GaCs2F5 (P4/mmm) / HSE06 / formation energy: -2.9 eV/atom
Ca2PN3 (Cmc21) / HSE06 / calculated smallest direct gap: 3.788 eV
CdZnMgSe3 (P21) / PBEsol / electron effective mass: 0.12 m_e
Cd5ZnS2Te4 (P3m1) / PBEsol / volume: 30 Å³/atom